DFT results

## Ge in Si(001) under −3% strain exposed to Cl at Δμ_Cl = −0.35 eV
VASP (PBE) results
surface energy: 0.730 J/m²
clearing potential: -0.809 eV
distance to a phase boundary: 0.46 eV
segregation energy: -0.0422 eV